First-principles data

MoP in P-6m2, WC-type structure, in tension along [0001], other stresses relaxed
functional: r²SCAN
transverse strain (perpendicular to the load and to [2-1-10], at 15% tensile strain): -4.9 %

Al₃Sc intermetallic in No. 221, calcium substitutional on aluminum (CaAl)
functional: optB86b-vdW on r2SCAN geometries
remark: not checked against measurements
solution energy (against bulk Ca and bulk Al): 1.82 eV